DFT results

According to DFT-LDA, o-HfO2 (Pca2₁, polar) (ε_biax = -1%, (111) film, monodomain, axes: 1 long, 3 along P (P = 0 in fluorite)) (remark: not checked against measurements) has a piezoelectric modulus e33 of -1.64 C/m2, a piezoelectric modulus e31 of -1.11 C/m2, a piezoelectric modulus e32 of -1.39 C/m2, a piezoelectric modulus e15 of -0.12 C/m2 and a piezoelectric modulus e24 of 0.72 C/m2.
According to GGA-PBEsol, wurtzite AlN with 16.7% Mg and 16.7% Sn on the cation sublattice (0 GPa, Al32Mg8Sn8N48 quasirandom supercell, single configuration, one polar domain) (remark: not checked against measurements) has a piezoelectric modulus e33 of 1.57 C/m2, a piezoelectric modulus e31 of -0.66 C/m2, a piezoelectric modulus e15 of -0.39 C/m2 and an effective piezoelectric stress coefficient e31,f of a clamped film of -1.19 C/m2.
According to GGA-PBEsol, wurtzite Al0.83Sc0.17N alloyed with Gd at 4.17% of the cation sites (0 GPa, Al38Sc8Gd2N48 quasirandom supercell, single configuration, one polar domain) (remark: not checked against measurements) has a piezoelectric modulus e33 of 2.01 C/m2, a piezoelectric modulus e31 of -0.70 C/m2, a piezoelectric modulus e15 of -0.33 C/m2 and an effective piezoelectric stress coefficient e31,f of a clamped film of -1.68 C/m2.
At the DFT-LDA level, Sc-substituted polar orthorhombic HfO2 with Sc on 6.25% of cation sites and 1.56% of the O sites vacant to compensate it ((111) film with ε_xx = ε_yy = -3% in the film plane, one quasirandom Hf30Sc2O63 supercell, monodomain, index 1 for the long axis, index 3 for the polarization direction relative to fluorite) (remark: not checked against measurements) shows a piezoelectric modulus e33 of -2.02 C/m2, a piezoelectric modulus e31 of -0.63 C/m2, a piezoelectric modulus e32 of -1.51 C/m2, a piezoelectric modulus e15 of -0.01 C/m2 and a piezoelectric modulus e24 of 0.78 C/m2.
At the DFT-LDA level, wurtzite AlN with Zn on 8.33% of the cation sites and Si on 8.33% of the cation sites ((0001) film at 0% biaxial strain, one quasi-random Al40Zn4Si4N48 cell, single domain) (remark: not checked against measurements) shows a piezoelectric modulus e33 of 1.54 C/m2, a piezoelectric modulus e31 of -0.64 C/m2, a piezoelectric modulus e15 of -0.36 C/m2 and an effective piezoelectric stress coefficient e31,f of a clamped film of -1.11 C/m2.
At the r²SCAN level, polar orthorhombic (Pca21) Hf0.5Zr0.5O2 with Tb on 12.5% of the cation sites and compensating vacancies on 3.12% of the O sites (stress-free, one quasi-random Hf14Zr14Tb4O62 cell, single domain, axis 1 the long one and 3 along the polarization as counted from fluorite) (remark: not checked against measurements; functionals disagree widely) shows a piezoelectric modulus e33 of -0.62 C/m2.
According to GGA-PBEsol, wurtzite GaN alloyed with La at 33.3% of the cation sites ((0001) film, biaxial strain ε = 0%, one Ga32La16N48 quasirandom cell, no domain walls) (remark: not checked against measurements) has a piezoelectric modulus e33 of 1.14 C/m2, a piezoelectric modulus e31 of -1.12 C/m2, a piezoelectric modulus e15 of -0.76 C/m2 and an effective piezoelectric stress coefficient e31,f of a clamped film of -1.69 C/m2.
At the GGA-PBEsol level, wurtzite GaN with 4.17% Li and 8.33% Si on the cation sublattice (0 GPa, Ga42Si4Li2N48 quasirandom supercell, single configuration, one polar domain) (remark: not checked against measurements) shows a piezoelectric modulus e33 of 0.77 C/m2, a piezoelectric modulus e31 of -0.41 C/m2, a piezoelectric modulus e15 of -0.29 C/m2 and an effective piezoelectric stress coefficient e31,f of a clamped film of -0.60 C/m2.
According to GGA-PBEsol, Sm-substituted polar orthorhombic ZrO2 with Sm on 18.8% of cation sites and 4.69% of the O sites vacant to compensate it (stress-free, one Zr26Sm6O61 SQS, monodomain, 1 = long axis, 3 = polarization direction with fluorite as the nonpolar reference) (remark: not checked against measurements; the polar phase is strongly distorted) has a piezoelectric modulus e33 of 0.11 C/m2, a piezoelectric modulus e31 of 0.24 C/m2, a piezoelectric modulus e32 of -0.44 C/m2, a piezoelectric modulus e15 of 0.21 C/m2 and a piezoelectric modulus e24 of 0.67 C/m2.
According to GGA-PBEsol, polar o-Hf0.5Zr0.5O2 with 6.25% of the cations replaced by Ti ((001) film with ε_xx = ε_yy = +1% in the film plane, one quasirandom Hf15Zr15Ti2O64 supercell, monodomain, index 1 for the long axis, index 3 for the polarization direction relative to fluorite) (remark: not checked against measurements) has a piezoelectric modulus e33 of -2.11 C/m2, a piezoelectric modulus e31 of -3.16 C/m2, a piezoelectric modulus e32 of -2.23 C/m2, a piezoelectric modulus e15 of -0.62 C/m2 and a piezoelectric modulus e24 of 0.57 C/m2.
According to r²SCAN, polar orthorhombic (Pca21) ZrO2 with N on 6.25% of the anion sites and compensating vacancies on 3.12% of the O sites (stress-free, Zr32O58N4 cell, single domain, axis 1 the long one and 3 along the polarization as counted from fluorite) (remark: not checked against measurements; the polar phase is strongly distorted; a more distorted form of the stress-free polar phase is lower) has a piezoelectric modulus e33 of -0.26 C/m2, a piezoelectric modulus e31 of -0.73 C/m2, a piezoelectric modulus e32 of -0.93 C/m2, a piezoelectric modulus e15 of 0.05 C/m2 and a piezoelectric modulus e24 of 1.02 C/m2.
According to HSE, oxygen-deficient wurtzite Zn0.67Mg0.33O (2.08% of O sites vacant, no charge compensation) (0 GPa, Zn32Mg16O47 quasirandom supercell, single configuration, one polar domain) (remark: not checked against measurements) has a piezoelectric modulus e33 of 1.25 C/m2, a piezoelectric modulus e31 of -0.55 C/m2, a piezoelectric modulus e15 of -0.38 C/m2 and an effective piezoelectric stress coefficient e31,f of a clamped film of -1.17 C/m2.